First-principles data

When AgCu3Ge2S6 in P1 is calculated with PBEsol, the volume is 18.8 A^3/atom.
We ran WC on CaPd2PAs in I4mm and found that its density of electronic states g(E) within roughly 0.2 eV on either side of the Fermi level is 0.376 states/eV per atom.
We ran LDA on substitutional Pd on the Ru site in Rh2RuZr3 in P4/mmm (1/4 substitution) and found that its density of electronic states g(E) within roughly 0.4 eV on either side of the Fermi level is 0.869 states/eV per atom.
When a (100) slab of TaTi in P4/nmm (8.2 Å thin film) is calculated with r2SCAN, the electron work function is 3.50 eV.
When the (110) surface of NbNi in P4/mmm (13.4 Å film) is calculated with HSE06, the density of electronic states g(E) within roughly 0.2 eV on either side of the Fermi level is 0.713 states/eV per atom.
When BaPdS6 in P-1 is calculated with HSE06, the volume is 30.1 A^3/atom.
When Be3HgSTe3 in R3m is calculated with PBEsol (remark: doubtful), the average high-frequency dielectric constant is 8.993 and the zero-frequency electronic refractive index (directional average) is 2.999.
When CoFeMnV in F-43m is calculated with AM05 (remark: doubtful: it includes the strain energy of another functional's geometry), the formation energy from the elements is -0.05 eV/atom.
We ran OFR2 on a neutral Ta interstitial in TaBSe in R-3m (24-atom cell) and found that its density of electronic states g(E) within roughly 0.4 eV on either side of the Fermi level is 0.416 states/eV per atom.
When HfS4Ti in Imma is calculated with MACE-MPA-0 (machine-learned potential), the formation energy from the elements is -1.41 eV/atom.
When FeMnNiPt in Imm2 is calculated with PBEsol, the density of electronic states g(E) within roughly 0.4 eV on either side of the Fermi level is 1.297 states/eV per atom and the largest atomic spin magnetic moment is 2.711 Bohr magnetons.
When substitutional S on the N site (next to 1 Ge and 2 Si) in GeN2OSi in Pmm2 (1/16 substitution) is calculated with r²SCANh, the computed largest Eg near the Fermi energy is 2.089 eV, the computed energy of the lowest unoccupied state relative to the highest occupied state is 2.089 eV, the net μ_spin per cell is 1 Bohr magnetons and the largest atomic spin magnetic moment is 0.151 Bohr magnetons.
We ran AM05 on substitutional Pd on the Al site in normal spinel Al2MgO4 (1/16 substitution) (remark: doubtful) and found that its computed largest Eg near the Fermi energy is 1.906 eV.
When In substituting for Mo (site 1 of 2) in Mo2VSnS8 in P3m1 (1 in 6) is calculated with vdW-DF-cx (remark: doubtful), the net μ_spin per cell is 2.247 Bohr magnetons.
When a (11-20) slab of Ga4HgSb4Te in R3m (4.4 Å thin film) is calculated with r²SCAN+SOC (remark: doubtful: it includes the strain energy of another functional's geometry), the γ_surf is 0.36 J m⁻².
When PtPd4Cu4 in I4/mmm is calculated with PET-OMat-S (machine-learned potential) (remark: without LO-TO splitting), the highest Γ-point phonon frequency is 202 1/cm.